Computed values

Q: What does r2SCAN give for an O atom (bonded to 1 In and 2 Ga; to 2 In and 1 Ga without the defect; 2.91 Å from the defect) at interstitial H (charge -1; as a hydroxyl; nearest metals Ga at 2.2 Å, In at 2.5 Å, Zn at 2.6 Å, Ga at 2.7 Å and Ga at 2.8 Å) in amorphous InGaZnO4 (cooled at 3 K/ps) (remark: not checked against measurements; a learned potential made the glass; it may ionize in a larger cell; metals trap two of the electrons, and in HSE06 such forms are almost never as stable as charge +1; includes a lasting rearrangement of the glass; without the cell's charged background, about 0.2 eV higher per unit of positive charge; with the core hole its sign may differ)?
A: The initial-state ΔBE(O 1s) vs. the O mean in the defect-free film is 0.10 eV and the change in the atom's initial-state O 1s binding energy on introducing the defect is 0.12 eV.

Task: estimate the r2SCAN result for an O atom (bonded to 1 In and 3 Zn; 3.02 Å from the defect) at an O vacancy (charge 0; the missing O was bonded to 1 In, 1 Ga and 2 Zn; nearest metals Ga at 1.5 Å, In at 2.0 Å, Zn at 2.1 Å, Zn at 2.8 Å and Zn at 2.9 Å) in amorphous In-Ga-Zn oxide (In:Ga:Zn = 5:1:6) (remark: not checked against measurements; a learned potential made the glass; with the core hole its sign may differ).
Answer: initial-state ΔBE(O 1s) vs. the O mean in the defect-free film -0.06 eV and change in the atom's initial-state O 1s binding energy on introducing the defect -0.05 eV

Task: estimate the r2SCAN result for an O atom (bonded to 2 In and 1 Ga; 2.78 Å from the defect) at an O vacancy holding two H (charge 0; as two H on metals; the missing O was bonded to 4 Ga; nearest metals Ga at 1.6 Å, Ga at 2.1 Å, Ga at 2.3 Å, Ga at 2.3 Å and Ga at 3.2 Å) in a-InGaO (In:Ga = 1:2) (remark: not checked against measurements; a learned potential made the glass; with the core hole its sign may differ).
Answer: initial-state ΔBE(O 1s) vs. the O mean in the defect-free film -0.12 eV and change in the atom's initial-state O 1s binding energy on introducing the defect -0.10 eV

Q: What does r2SCAN give for an O atom (bonded to 3 In; 2.89 Å from the defect) at an O vacancy (charge 0; the missing O was bonded to 1 Ga and 2 Zn; nearest metals Ga at 1.6 Å, Zn at 1.7 Å, Zn at 1.8 Å, In at 3.0 Å and Ga at 3.4 Å) in amorphous indium gallium zinc oxide with an atomic ratio of In:Ga:Zn = 5:1:3 (remark: not checked against measurements; a learned potential made the glass; with the core hole its sign may differ)?
A: The initial-state ΔBE(O 1s) vs. the O mean in the defect-free film is -0.12 eV and the change in the atom's initial-state O 1s binding energy on introducing the defect is 0.04 eV.

Task: estimate the r2SCAN result for an O atom (bonded to 2 In and 1 Ga; 3.38 Å from the defect) at interstitial H (charge +1; as a hydroxyl; nearest metals In at 2.6 Å, In at 2.8 Å, In at 2.8 Å, In at 3.0 Å and Ga at 3.1 Å) in amorphous indium gallium zinc oxide with an atomic ratio of In:Ga:Zn = 2:1:1 (remark: not checked against measurements; a learned potential made the glass; without the cell's charged background, about 0.2 eV higher per unit of positive charge; with the core hole its sign may differ).
Answer: initial-state ΔBE(O 1s) vs. the O mean in the defect-free film -0.25 eV and change in the atom's initial-state O 1s binding energy on introducing the defect 0.07 eV

Task: estimate the r2SCAN result for an O atom (bonded to 2 Ga and 1 Zn; 3.66 Å from the defect) at interstitial H (charge +1; as a hydroxyl; nearest metals Ga at 2.4 Å, Zn at 2.6 Å, Zn at 2.8 Å, Ga at 2.8 Å and In at 3.0 Å) in amorphous indium gallium zinc oxide with an atomic ratio of In:Ga:Zn = 1:1:2 (remark: not checked against measurements; a learned potential made the glass; without the cell's charged background, about 0.2 eV higher per unit of positive charge; with the core hole its sign may differ).
Answer: initial-state ΔBE(O 1s) vs. the O mean in the defect-free film -0.22 eV and change in the atom's initial-state O 1s binding energy on introducing the defect 0.08 eV

Q: What does r2SCAN give for an O atom (neighbours Ga at 1.91 Å (which has 5 O), Ga at 1.93 Å (5 O), In at 2.13 Å (5 O); 3.03 Å from the defect) at an O vacancy (charge 0; the missing O was bonded to 1 In and 2 Ga; nearest metals Ga at 2.0 Å, In at 2.0 Å, Ga at 2.7 Å, Ga at 3.2 Å and In at 3.5 Å) in a-InGaO (In:Ga = 3:1) (remark: not checked against measurements; a learned potential made the glass; with the core hole its sign may differ)?
A: The initial-state ΔBE(O 1s) vs. the O mean in the defect-free film is -0.04 eV and the change in the atom's initial-state O 1s binding energy on introducing the defect is 0.26 eV.

Task: estimate the r2SCAN result for an O atom (bonded to 4 In; 3.78 Å from the defect) at an O vacancy holding one H (charge -1; as H on metal; the missing O was bonded to 3 In; nearest metals In at 2.1 Å, In at 2.4 Å, In at 2.5 Å, In at 3.2 Å and In at 3.6 Å) in glassy In$_{2}$O$_{3}$ (remark: not checked against measurements; a learned potential made the glass; it may ionize in a larger cell; metals trap two of the electrons, and in HSE06 such forms are almost never as stable as charge +1; includes a lasting rearrangement of the glass; without the cell's charged background, about 0.2 eV higher per unit of positive charge; with the core hole its sign may differ).
Answer: initial-state ΔBE(O 1s) vs. the O mean in the defect-free film -0.03 eV and change in the atom's initial-state O 1s binding energy on introducing the defect 0.18 eV

Q: What does r2SCAN give for an O atom (bonded to 3 In and 1 Ga; 2.79 Å from the defect) at an O vacancy holding one H (charge -1; as H on metal; the missing O was bonded to 2 In, 1 Ga and 1 Zn; nearest metals In at 1.5 Å, In at 1.8 Å, In at 2.6 Å, In at 2.8 Å and Ga at 3.4 Å) in amorphous indium gallium zinc oxide with an atomic ratio of In:Ga:Zn = 2:3:1 (remark: not checked against measurements; a learned potential made the glass; metals trap two of the electrons, and in HSE06 such forms are almost never as stable as charge +1; without the cell's charged background, about 0.2 eV higher per unit of positive charge; with the core hole its sign may differ)?
A: The initial-state ΔBE(O 1s) vs. the O mean in the defect-free film is 0.46 eV and the change in the atom's initial-state O 1s binding energy on introducing the defect is 0.17 eV.

Task: estimate the r2SCAN result for an O atom (bonded to 2 In and 1 Ga; 2.74 Å from the defect) at interstitial H (charge -1; as H on metal; nearest metals Ga at 1.6 Å, Ga at 2.5 Å, Ga at 2.5 Å, In at 2.9 Å and Ga at 3.2 Å) in a-InGaO (In:Ga = 1:1) (remark: not checked against measurements; a learned potential made the glass; usually not the lowest form at this charge; without the cell's charged background, about 0.2 eV higher per unit of positive charge; with the core hole its sign may differ).
Answer: initial-state ΔBE(O 1s) vs. the O mean in the defect-free film -0.18 eV and change in the atom's initial-state O 1s binding energy on introducing the defect 0.19 eV

Q: What does r2SCAN give for an O atom (bonded to 4 In; 2.93 Å from the defect) at interstitial H (charge -1; as a hydroxyl; nearest metals In at 2.7 Å, In at 2.8 Å, In at 2.9 Å, In at 3.0 Å and Zn at 3.1 Å) in amorphous indium gallium zinc oxide with an atomic ratio of In:Ga:Zn = 3:1:1 (remark: not checked against measurements; a learned potential made the glass; metals trap two of the electrons, and in HSE06 such forms are almost never as stable as charge +1; includes a lasting rearrangement of the glass; without the cell's charged background, about 0.2 eV higher per unit of positive charge; with the core hole its sign may differ)?
A: The initial-state ΔBE(O 1s) vs. the O mean in the defect-free film is 0.36 eV and the change in the atom's initial-state O 1s binding energy on introducing the defect is 0.21 eV.

Q: What does r2SCAN give for an O atom (bonded to 1 Ga and 2 Zn; 3.22 Å from the defect) at an O vacancy (charge +2; the missing O was bonded to 2 Ga and 2 Zn; nearest metals Zn at 2.4 Å, Ga at 2.4 Å, Zn at 2.5 Å, Ga at 3.0 Å and Zn at 3.1 Å) in amorphous indium gallium zinc oxide with an atomic ratio of In:Ga:Zn = 1:3:6 (remark: not checked against measurements; a learned potential made the glass; without the cell's charged background, about 0.2 eV higher per unit of positive charge; with the core hole its sign may differ)?
A: The initial-state ΔBE(O 1s) vs. the O mean in the defect-free film is -0.15 eV and the change in the atom's initial-state O 1s binding energy on introducing the defect is 0.10 eV.

Task: estimate the r2SCAN result for an O atom (neighbours Ga at 1.82 Å (which has 4 O), Ga at 1.86 Å (4 O), In at 2.16 Å (4 O); 2.82 Å from the defect) at interstitial H (charge -1; as H on metal; nearest metals In at 1.7 Å, Ga at 2.5 Å, Ga at 2.6 Å, Zn at 3.2 Å and Ga at 3.3 Å) in amorphous In-Ga-Zn oxide (In:Ga:Zn = 2:2:1) (remark: not checked against measurements; a learned potential made the glass; usually not the lowest form at this charge; includes a lasting rearrangement of the glass; without the cell's charged background, about 0.2 eV higher per unit of positive charge; with the core hole its sign may differ).
Answer: initial-state ΔBE(O 1s) vs. the O mean in the defect-free film -0.18 eV and change in the atom's initial-state O 1s binding energy on introducing the defect -0.41 eV

Task: estimate the r2SCAN result for an O atom (bonded to 3 Zn; 3.25 Å from the defect) at interstitial H (charge -1; as H on metal; nearest metals Zn at 1.6 Å, Zn at 1.7 Å, Zn at 2.2 Å, Zn at 2.8 Å and Zn at 3.2 Å) in a-GaZnO (Ga:Zn = 1:5) (remark: not checked against measurements; a learned potential made the glass; usually not the lowest form at this charge; includes a lasting rearrangement of the glass; without the cell's charged background, about 0.2 eV higher per unit of positive charge; with the core hole its sign may differ).
Answer: initial-state ΔBE(O 1s) vs. the O mean in the defect-free film -0.94 eV and change in the atom's initial-state O 1s binding energy on introducing the defect -0.22 eV

Q: What does r2SCAN give for an O atom (bonded to 1 In, 1 Ga and 2 Zn; 3.72 Å from the defect) at interstitial H (charge -1; as a hydroxyl; nearest metals Ga at 2.5 Å, In at 2.8 Å, Zn at 2.8 Å, Zn at 3.2 Å and Ga at 3.3 Å) in amorphous In-Ga-Zn oxide (In:Ga:Zn = 3:1:2) (remark: not checked against measurements; a learned potential made the glass; it may ionize in a larger cell; metals trap two of the electrons, and in HSE06 such forms are almost never as stable as charge +1; without the cell's charged background, about 0.2 eV higher per unit of positive charge; with the core hole its sign may differ)?
A: The initial-state ΔBE(O 1s) vs. the O mean in the defect-free film is 0.02 eV and the change in the atom's initial-state O 1s binding energy on introducing the defect is 0.09 eV.

Q: What does r2SCAN give for an O atom (bonded to 3 Ga; 3.86 Å from the defect) at an O vacancy (charge +2; the missing O was bonded to 3 Ga; nearest metals Ga at 2.1 Å, Ga at 2.1 Å, Ga at 2.3 Å, Ga at 2.7 Å and Ga at 3.1 Å) in amorphous Ga2O3 (remark: not checked against measurements; a learned potential made the glass; without the cell's charged background, about 0.2 eV higher per unit of positive charge; with the core hole its sign may differ)?
A: The initial-state ΔBE(O 1s) vs. the O mean in the defect-free film is -0.11 eV and the change in the atom's initial-state O 1s binding energy on introducing the defect is 0.09 eV.

Task: estimate the r2SCAN result for an O atom (bonded to 1 Ga and 2 Zn; 2.81 Å from the defect) at interstitial H (charge -1; as a hydroxyl; nearest metals In at 2.6 Å, In at 2.7 Å, In at 2.8 Å, In at 2.8 Å and Zn at 3.1 Å) in amorphous indium gallium zinc oxide with an atomic ratio of In:Ga:Zn = 4:2:3 (remark: not checked against measurements; a learned potential made the glass; it may ionize in a larger cell; metals trap two of the electrons, and in HSE06 such forms are almost never as stable as charge +1; includes a lasting rearrangement of the glass; without the cell's charged background, about 0.2 eV higher per unit of positive charge; with the core hole its sign may differ).
Answer: initial-state ΔBE(O 1s) vs. the O mean in the defect-free film -0.21 eV and change in the atom's initial-state O 1s binding energy on introducing the defect -0.12 eV

Task: estimate the r2SCAN result for an O atom (bonded to 1 In and 3 Zn; 3.16 Å from the defect) at an O vacancy holding one H (charge +1; as H on metal; the missing O was bonded to 4 Zn; nearest metals Zn at 2.0 Å, Zn at 2.0 Å, Zn at 2.0 Å, Zn at 3.0 Å and Zn at 3.4 Å) in amorphous indium gallium zinc oxide with an atomic ratio of In:Ga:Zn = 1:1:4 (remark: not checked against measurements; a learned potential made the glass; without the cell's charged background, about 0.2 eV higher per unit of positive charge; with the core hole its sign may differ).
Answer: initial-state ΔBE(O 1s) vs. the O mean in the defect-free film 0.06 eV and change in the atom's initial-state O 1s binding energy on introducing the defect 0.22 eV

Task: estimate the r2SCAN result for an O atom (bonded to 1 In and 3 Zn; 3.54 Å from the defect) at interstitial H (charge +1; as a hydroxyl; nearest metals Zn at 2.4 Å, In at 2.8 Å, Zn at 2.8 Å, Zn at 2.8 Å and In at 2.9 Å) in amorphous In-Zn oxide (In:Zn = 1:5) (remark: not checked against measurements; a learned potential made the glass; includes a lasting rearrangement of the glass; without the cell's charged background, about 0.2 eV higher per unit of positive charge; with the core hole its sign may differ).
Answer: initial-state ΔBE(O 1s) vs. the O mean in the defect-free film 0.24 eV and change in the atom's initial-state O 1s binding energy on introducing the defect 0.07 eV